First-principles data

| compound | symmetry | case | theory | remark | hole effective mass (harmonic mean over directions) [m_0] |
|---|---|---|---|---|---|
| ordered W0.75Mo0.25Se1.5Te0.5 | Pmm2 | - | PBEsol | doubtful | 0.576 |
| NaHSeO4 | P21/c | on the lattice of NaHSO4 | r2SCAN | doubtful | 5.361 |
| ScLaLuAlO6 | R3 | - | r2SCAN | doubtful | 1.782 |
| CdSnS2 | R3m | - | optB86b-vdW+U | - | 0.894 |